First-principles data

At the HSE06 level, Al2Se3S2 (Cm) (+2% strain along [010], no Poisson relaxation) shows a calculated band gap of 2.76 eV.